Simulation summary

| crystal | space group | case | theory | nearest-neighbour H–Zn distance, charge state -1 [Å] | displacement of H from the lattice site in charge state -1 [Å] |
|---|---|---|---|---|---|
| ordered Mg0.25Zn0.75Se | P-43m, No. 215 | Se-site H (HSe), alloy with ordered site occupancies | r²SCAN | 1.61 | 1.29 |